Calculated properties

formula	space group	case	theory	result
Ni2Ta	I4/mmm, #139	at 15 GPa	DFT (PBE)	density of states within about 0.2 eV of the Fermi level 0.431 states/eV per atom; mean Fermi velocity 4.263 10⁵ m/s
beta-Y2Si2O7	C2/m	-	DFT (PBEsol)	computed smallest direct gap 4.745 eV
Fe3Co3Mn2	Pmmm	on the lattice of Fe3Co3Pt2	DFT (r2SCAN)	density of states within about 0.2 eV of the Fermi level 0.735 states/eV per atom; spin polarisation near the Fermi level -59.46 %; largest spin moment on one atom 3.514 μB
PbO	-	sheet, +1.5% biaxial strain in its plane	LDA (VWN)	computed band gap 2.2 eV